Computed values

At the HSE06 ΔSCF on r²SCAN+rVV10 geometries level, a Sn atom (in C4H12N2Sn; bonded to 2 N, and to 2 O of the surface) of the adsorbed product of the step O-H* + O-Sn(NMe2)3* → (O)2Sn(NMe2)2* + HNMe2 (earlier: Sn(NMe2)4 binds at O-H and loses NMe2 as HNMe2) on hydroxylated rutile SnO2(110), with 4.7 terminal OH and 4.7 bridging OH per nm² (coverage 0.78 per nm²) (remark: its lab check passed, but had no case like this; its calibration, in a metal, may not carry over; the product may have lower forms) shows a Sn 3d5/2 core-level binding energy (CLBE, from the surface's pre-adsorption vacuum level, aligned to one measured peak) of 492.43 eV.